{"compound": "Zn5Al", "space_group": "C2/m", "method": "r2SCAN", "partial DOS of Zn 3d states at E_F per eV and Zn atom": 0.010, "partial DOS of Al 3p states at E_F per eV and Al atom": 0.30}
{"compound": "Sc2CuAuC", "space_group": "P4/mmm", "method": "r2SCAN", "per-atom electron population of the occupied Sc(3d) states": 1.8, "occupied Sc 3d band center relative to the Fermi level [eV]": -2.53, "per-atom electron population of the occupied Cu(3d) states": 9.6, "occupied Cu 3d band center relative to the Fermi level [eV]": -3.54, "per-atom electron population of the occupied Au(5d) states": 9.6, "occupied Au 5d band center relative to the Fermi level [eV]": -5.08}
{"compound": "orthorhombic RbAc₂I₇", "space_group": "#65", "method": "r2SCAN+rVV10", "per-atom electron population of the occupied Rb(4p) states": 6.0, "VBM-referenced center of mass of the occupied Rb 4p partial DOS [eV]": -11.14, "per-atom electron population of the occupied Ac(6d) states": 1.8, "per-atom electron population of the occupied Ac(5f) states": 0.5, "VBM-referenced center of mass of the occupied Ac 5f partial DOS [eV]": -2.31, "per-atom electron population of the occupied I(5p) states": 5.3}
{"compound": "Yb2Au", "space_group": "Pnma", "method": "r2SCAN", "bulk modulus B_0 [GPa]": 50}
{"compound": "monoclinic Sr₂NbMoO₆", "space_group": "#12", "method": "HSE06", "calculated band gap [eV]": 1.44}
{"compound": "orthorhombic Gd(OH)₂Cl", "space_group": "#62", "method": "r2SCAN+rVV10 shifted to the HSE06 gap", "direct absorption onset at α = 1 μm⁻¹ [eV]": 6.31, "calculated blueshift of the absorption onset from the bandgap [eV]": 0.19, "direct absorption onset at α = 10 μm⁻¹ [eV]": 6.72, "589 nm absorption coefficient due to k-conserving transitions [per μm]": 0.00, "η_max of an ideal 0.5 μm thick solar cell (direct transitions only) [%]": 0.0}
{"compound": "tetragonal HfFe₂Al₅", "space_group": "#139", "method": "r2SCAN", "bandgap calculated with spin–orbit coupling (SOC) [eV]": 0.00}
{"compound": "beta-LuAlB₄", "method": "r2SCAN", "elastic stiffness constant C11 [GPa]": 541, "elastic stiffness constant C12 [GPa]": 69.1, "elastic stiffness constant C13 [GPa]": 33.3, "elastic stiffness constant C22 [GPa]": 523, "elastic stiffness constant C23 [GPa]": 46.3, "elastic stiffness constant C33 [GPa]": 364}
{"compound": "triclinic KHg(HF₂)F₄", "space_group": "#2", "method": "r2SCAN", "CBM effective mass [m₀]": 6.30}
{"compound": "NiGaTe", "space_group": "R-3m", "method": "r2SCAN+rVV10", "remark": "metallic, and in good metals electrons carry most of the heat", "Pugh's ratio B/G": 2.32, "longitudinal acoustic velocity [km/s]": 3.39, "transverse sound velocity [km/s]": 1.77, "average sound speed v_avg [km/s]": 1.98, "Debye temperature T_D [K]": 220, "minimum lattice thermal conductivity [W/mK]": 0.54}
{"compound": "monoclinic Ba₅RhIn", "space_group": "#15", "method": "r2SCAN", "magnetic moment per atom [Bohr magnetons per atom]": 0.00}
{"compound": "orthorhombic MnPtZn₂", "space_group": "#59", "method": "r2SCAN", "magnetic moment per atom [Bohr magnetons per atom]": 0.00}